Simulation summary

(01-12)-oriented alpha-O3Ti2 surface by r2SCAN meta-GGA -> work function Φ 2.9 eV [measured: O3Ti2 (R-3c): work function = 3.9 eV (single crystal, (10-12) face, UHV cleaved)]
monoclinic nickel titanium nitride (NiTi3N4) [P21/m], (103) facet by r2SCAN meta-GGA -> work function Φ 4.1 eV
(321)-oriented bcc Fe surface by r2SCAN meta-GGA -> work function Φ 4.3 eV [measured: Fe (Im-3m): work function = 4.5 eV (approximate value)]
orthorhombic tantalum platinum arsenide (TaPtAs) [Pnma], (201) facet by DFT (PBEsol) -> work function Φ 4.8 eV
rhombohedral Fe7Al intermetallic [R-3m], (01-12) facet by r2SCAN meta-GGA -> work function Φ 4.7 eV
monoclinic scandium rhodium silicide (Sc2RhSi2) [C2/m], (20-1) facet by r2SCAN meta-GGA -> work function Φ 3.4 eV
(01-11)-oriented trigonal Sb4Se4Sn surface [P-3m1] by r2SCAN+rVV10 -> work function Φ 4.5 eV
monoclinic strontium arsenide (SrAs3) [C2/m], (111) facet by r2SCAN meta-GGA -> work function Φ 4.5 eV
(010)-oriented monoclinic AlHf2IrLi2PtSn surface [Cc] by r2SCAN meta-GGA -> work function Φ 3.4 eV
Mo2MnB4 [Immm], (001) surface by r2SCAN meta-GGA -> work function Φ 4.9 eV
Mn2Ir2Al [I4/mmm], (110) surface by r2SCAN meta-GGA -> work function Φ 4.7 eV
monoclinic zirconium iridium silicide (Zr4IrSi4) [C2/m], (31-1) facet by r2SCAN meta-GGA -> work function Φ 4.2 eV
rhombohedral titanium carbide (TiC6) [R-3m], (10-17) facet by r2SCAN meta-GGA -> work function Φ 4.2 eV
tetragonal cobalt silicide (Co8Si) [I4/mmm], (301) facet by r2SCAN meta-GGA -> work function Φ 5.0 eV
orthorhombic cobalt nickel boride (CoNiB) [Pnma], (101) facet by r2SCAN meta-GGA -> work function Φ 5.0 eV
orthorhombic indium tin antimonide (InSn3Sb) [Imma], (107) facet by r2SCAN+rVV10 -> work function Φ 4.7 eV
Fe4GaS8 [F-43m], (100) surface, no spin by DFT (PBEsol) -> work function Φ 5.1 eV
hexagonal manganese cobalt nickel silicide (Mn2Co3NiSi3) [P63/mcm], (11-22) facet by r2SCAN meta-GGA -> work function Φ 4.5 eV
hexagonal titanium tungsten nitride (TiWN2) [P63/mmc], (10-11) facet by r2SCAN meta-GGA -> work function Φ 3.1 eV
cubic TaRu3 intermetallic [Pm-3m], (211) facet by r2SCAN meta-GGA -> work function Φ 4.4 eV
rhombohedral manganese chromium vanadium telluride (MnCr2VTe6) [R-3], (2-1-13) facet by r2SCAN meta-GGA -> work function Φ 5.2 eV
HfNbMn3Al [P63mc], (21-30) surface by r2SCAN meta-GGA -> work function Φ 3.9 eV
cubic Nb6BeSn intermetallic [Pm-3], (111) facet by r2SCAN meta-GGA -> work function Φ 3.8 eV
rhombohedral rubidium europium sulfide (RbEuS2) [R-3m], (10-17) facet by r2SCAN meta-GGA -> work function Φ 3.9 eV